Calculated properties

| Compound | Case | Theory | Remark | Most stable charge state for EF at the valence band maximum of monoclinic HfO2 [e] | Defect charge state favoured when the Fermi level sits at the conduction-band minimum of m-HfO2 [e] |
|---|---|---|---|---|---|
| V_O near the interface of m-HfO2 (001) over amorphous SiO2 | 2.6 Å into monoclinic HfO2 from interface 2, site bonded to 4 Hf | TASK | one site in one model; shallow levels aren't counted | 2 | 0.00 |